First-principles data

Q: What does rev-vdW-DF2 give for the reaction MoH2(EtCp)2* → MoH(EtCp)2* + H* on Mo(110) precovered with 9.1 O per nm² (simulation cell of 1.75 nm² in the surface plane) (remark: this method missed its lab check on clean surfaces' barriers; an adsorbate's ring lies on the surface, and has nearly left its metal)?
A: The barrier height from the adsorbed reactant to the transition state is 0.25 eV.

Task: estimate the PBEsol result for PtAl₂ (space group Fm-3m, No. 225) (fluorite lattice, pulled along [211], free to deform laterally and in shear) (remark: not checked against measurements; in r2SCAN an instability sets in before the peak).
Answer: engineering strain corresponding to the ideal tensile strength 7.5 %

Task: estimate the r²SCAN with HSE06 band edges result for a substitutional cobalt impurity at the zinc site in MgZn₃Se₄ (space group P-43m, No. 215) (ordered alloy, under the most favorable growth conditions for the defect, Δμ_Co = 0 eV and Δμ_Zn = -1.05 eV relative to the elemental phases) (remark: not checked against measurements).
Answer: formation energy in the 0 charge state with the Fermi level at the valence band maximum 0.10 eV, formation energy in the -1 charge state with the Fermi level at the valence band maximum 2.57 eV and E_form (E_F at midgap) 0.10 eV

Task: estimate the HSE06 on r²SCAN geometries result for an O atom (bonded to 2 In and 1 Ga; 2.53 Å from the defect) at interstitial H (charge +1; as a hydroxyl; nearest metals Ga at 2.4 Å, Ga at 2.5 Å, In at 2.7 Å, Ga at 2.9 Å and Ga at 3.0 Å) in amorphous 2:3:1 indium-gallium-zinc oxide (remark: such values missed their lab check; a learned potential made the glass).
Answer: ¹⁷O QCC (C_Q) 4.58 MHz

Q: What does PBEsol on HSE06 geometries give for a substitutional aluminum impurity at the zirconium site neighboring a substitutional carbon impurity at the oxygen site in baddeleyite (ZrO₂) (charge +2, spin 1/2, on the O site with 3 Zr at a mean 2.09 Å, about C1 symmetry, nucleus: O with 1 Al at 1.88 Å and 3 Zr at 2.19 to 2.30 Å, 2.72 Å from the atom with the most spin) (remark: the sign means little, as η is near 1)?
A: The ¹⁷O nuclear quadrupole coupling e²Qq/h is 0.77 MHz.

Task: estimate the rev-vdW-DF2 result for an ordered monolayer of the alkyne C14H26 (R-C≡CH → RCC* + ½ H2, R = dodecyl) on adsorbate-free Pt(111) surface (coverage 4.28 molecules nm⁻², 2 per surface cell) (remark: this kind of calculation missed its lab check; such tilts were far too large).
Answer: average tail tilt angle from the surface normal 40.5 deg

Task: estimate the r²SCAN+rVV10 result for NF₃ on hydroxylated wz-ZnO(0001) with 5.6 nm⁻² bridging OH (non-dissociative adsorption, θ = 0.92 nm⁻²) (remark: the slab has an unscreened polarization field; at best metastable, as a reacted form is lower in r2SCAN+rVV10).
Answer: shortest nonbonded N···Zn distance between adsorbate N and surface Zn 2.90 Å and largest Δd(F-N) on adsorption 0.006 Å

Task: estimate the r²SCAN on HSE06 geometries result for beryllium on a lattice site neighboring beryllium on a lattice site in C (space group Fd-3m, No. 227) (charge +1, spin 1/2, about Cs symmetry, nucleus: C with 4 C at 1.54 to 1.56 Å, 2.46 Å from the atom with the most spin) (remark: in a test radical the isotropic part was over 25% off the all-electron value).
Answer: carbon-13 contact hyperfine coupling 13.3 MHz and anisotropic ¹³C HFC A_aniso (A∥ = A_iso + 2A_aniso) 3.69 MHz

Task: estimate the r2SCAN result for an O atom (bonded to 3 Ga; 3.29 Å from the defect) at interstitial H (charge -1; as a hydroxyl; nearest metals Ga at 2.5 Å, Ga at 2.5 Å, Ga at 2.8 Å, Ga at 2.9 Å and Ga at 3.1 Å) in amorphous Ga2O3 (remark: such values missed their lab check; a learned potential made the glass; metals trap two of the electrons).
Answer: ¹⁷O QCC (C_Q) 5.84 MHz and asymmetry parameter of the nuclear quadrupole interaction 0.12

Q: What does r²SCAN on HSE06 geometries give for a substitutional palladium impurity at the titanium site in tetragonal SrTiO₃ (charge -1, spin 1/2, about C1 symmetry, nucleus: O with 1 Ti at 1.88 Å, 1 Pd at 2.01 Å and 4 Sr at 2.67 to 2.86 Å, 2.01 Å from the atom with the most spin) (remark: some of the distortion may be the host's own)?
A: The ¹⁷O nuclear quadrupole coupling e²Qq/h is -4.93 MHz and the spin density integrated over the atom's Voronoi cell is 0.017 electrons.

Q: What does ωB97X-D3(BJ) give for gaseous Pt(OH)(acac) (name: (acetylacetonato)(hydroxo)platinum)?
A: The E_ZPE is 3.479 eV.

Q: What does RPBE on r²SCAN geometries give for vacancy-mediated migration of tungsten in ScAl (space group Pm-3m, No. 221) (occupying the Al lattice site, associated with a missing Al atom) (remark: the same calculation in r2SCAN missed its lab check; the whole cell distorts, so it may depend on the cell's size; an upper bound)?
A: The activation energy for diffusion with a frozen-in vacancy concentration is 2.76 eV.